{"compound": "initially clean monoclinic HfO₂(1̄11) with 0.8 HBr per nm² adsorbed", "system": "simulation cell with a 1.31 nm² cross-section parallel to the surface", "method": "r²SCAN+rVV10", "remark": "from a provisional projection", "average O-Hf back-bond ICOHP before surface modification (bonds that stay intact, surface O that receives 1 added H) [eV]": -7.00, "ICOHP_avg,after of retained O–Hf back bonds for surface O coordinated by 1 added H [eV]": -4.35}